Calculated properties

CsPt2Ge2 (Fmmm) | DFT (r2SCAN) | magnetization M: 0.0 μB per atom